Simulation summary

With DFT-HSE06, we obtain for pyrite-type cadmium peroxide a formation energy of -0.52 eV atom⁻¹.
Calculations on CaCu5-type SrPt₅ with DFT-r2SCAN yield a formation energy of -0.60 eV atom⁻¹.
Calculations on tetragonal Zn₂SnS₄ (I4̄2m) with r2SCAN+rVV10 yield a formation energy of -0.73 eV atom⁻¹.
With r2SCAN+rVV10, we obtain for rhombohedral ErBiTe₃ (R3m) a formation energy of -0.93 eV atom⁻¹.
Calculations on tetragonal MnFe₄SiB₂ (I4/mcm) with DFT-r2SCAN yield a formation energy of -0.28 eV atom⁻¹.
Calculations on tetragonal sulfuryl fluoride (SO₂F₂) (P4₁2₁2) with r2SCAN+rVV10 yield a formation energy of -1.67 eV atom⁻¹.
Calculations on tetragonal PZT 50/50 (Pb₂ZrTiO₆) (P4mm) with DFT-r2SCAN yield a formation energy of -2.62 eV atom⁻¹.
With r2SCAN+rVV10, we obtain for CS2 (Cmce) a formation energy of 0.31 eV atom⁻¹.
With r2SCAN+rVV10, we obtain for tetragonal LiGa₂AsSe₂ (I4̄m2) a formation energy of -0.82 eV atom⁻¹.
With r2SCAN+rVV10, we obtain for monoclinic LiCuCl₄ (P2₁/c) a formation energy of -1.10 eV atom⁻¹.
Calculations on orthorhombic CaAlB₃O₇ (Cmme) with r2SCANh yield a formation energy of -2.98 eV atom⁻¹.
With r2SCAN+rVV10, we obtain for tetragonal CeAuSb₂ (P4/nmm) a formation energy of -0.79 eV atom⁻¹.